DFT results

Q: What does detailed balance with unit sticking on RPBE//rev-vdW-DF2 give for CH2CCHC(CH2)OH on the Ni/Si-terminated NiSi(010) surface (b < a < c setting) (remark: the same calculation in rev-vdW-DF2 missed its lab check on binding energies)?
A: The log10 of the desorption rate constant in s⁻¹ (200 °C) is -1.5, the log10 of the desorption rate constant in s⁻¹ (300 °C) is 2.2 and the log10 of the desorption rate constant in s⁻¹ (400 °C) is 4.8.

Task: estimate the r2SCAN-D4//ωB97X-D3(BJ) result for the gas-phase ion-pair formation e⁻ + BCl(NMe2)2 → BCl(NMe2)⁻ + NMe2⁺ (rearranged) + e⁻ (remark: not checked against measurements).
Answer: thermochemical threshold energy at 0 K 10.00 eV